Simulation summary

According to WC+SOC, a sheet of TiSnSSe3 (+1% uniaxial strain along a shortest lattice vector) (remark: doubtful) has a work function of 5.9 eV.
According to DFT (PBE), a sheet of BiNbSe₄ has a work function of 5.7 eV.
At the DFT (r2SCAN) level, a sheet of FeS (uniaxially strained in-plane by +1.5%, normal to a shortest lattice vector) shows a work function of 4.9 eV.
According to rSCAN, a sheet of C (strained +2.4% along both in-plane axes) (remark: doubtful) has a work function of 4.5 eV.